First-principles data

When Pd₁₅AgSn₄ intermetallic (P4/mmm) is calculated with DFT (LDA), the average DOS within approximately ±0.4 eV of the Fermi level is 0.624 states/eV per atom.